Simulation summary

| Compound | Space group | System | Theory | Remark | Result |
|---|---|---|---|---|---|
| Zn2PbO4 | #65 | - | PBEsol+D3(BJ) | - | average DOS within approximately ±0.2 eV of the Fermi level 0.090 states/eV per atom |
| Ge6SiO8 | #216 | in the unit cell of Sn6SiO8 | PBEsol | without LO-TO splitting | highest Γ-point phonon frequency 757 cm⁻¹ |
| BeMg3Te3S | #8 | - | r²SCAN | - | formation enthalpy -1.0 eV/atom |
| Ba2La4SO7 | #160 | (0001) in-plane biaxial strain of +4.5% | HSE06 | - | lattice strain Δd/d_0 of the (0001) planes -3.022 % |